At the r2SCAN meta-GGA level, AlYN2 [#12] (remark: doubtful: it includes the strain energy of another functional's geometry) shows a formation energy per atom of -1.53 eV/atom.

At the DFT (PBE) level, AgKSiF6 [#216] shows a formation energy per atom of -2.65 eV/atom.

At the DFT-LDA level, MoWTaAs3 [#38] (remark: doubtful: it includes the strain energy of another functional's geometry) shows a formation energy per atom of -0.26 eV/atom.

According to SevenNet-0 (machine-learned potential), Zn7HgTe8 [#6] has a formation energy per atom of -0.45 eV/atom.

According to DFT (PBE), Ge3C5 [P-43m] has a formation energy per atom of 0.72 eV/atom.

At the MACE-MPA-0 (machine-learned potential) level, Al2Ga2PN3 [#38] (chemically ordered, Amm2) shows a formation energy per atom of -0.66 eV/atom.

According to DFT (PBEsol), Zn2PCl [P3m1] has a formation energy per atom of -0.42 eV/atom.

At the rev-vdW-DF2 level, HfSSe [R3m] shows a formation energy per atom of -1.41 eV/atom.

According to vdW-DF2, AlGa5P5As [#8] (remark: doubtful: it includes the strain energy of another functional's geometry) has a formation energy per atom of -0.24 eV/atom.

As measured, SiC (phase not stated) has a formation enthalpy of -65.3 kJ/mol (298 K, marked uncertain). At the DFT-LDA level, SiC [P-6m2] (remark: doubtful: it includes the strain energy of another functional's geometry) shows a formation energy per atom of 1.00 eV/atom.

According to PET-OMAD-S (machine-learned potential), GaSc2AlN4 [P2/m] has a formation energy per atom of -1.39 eV/atom.

According to DFT (PBE), MgZnTe2 [Cmmm] has a formation energy per atom of -0.62 eV/atom.

At the SevenNet-0 (machine-learned potential) level, W4N3 [#139] shows a formation energy per atom of -0.12 eV/atom.

According to SevenNet-l3i5 (machine-learned potential), Mn2CdTe3 [#164] has a formation energy per atom of -0.18 eV/atom.

At the r2SCAN+D3(BJ) level, In8CuAg3 [#21] (remark: doubtful: it includes the strain energy of another functional's geometry) shows a formation energy per atom of -0.04 eV/atom.

At the DFT (PBEsol) level, ZrSi4Ge5 [#44] shows a formation energy per atom of 0.17 eV/atom.